{"compound": "AlMnSi", "space_group": "P4/nmm, no. 129", "method": "r²SCAN, under hydrostatic pressure", "bulk modulus from hydrostatic compression [GPa]": 186}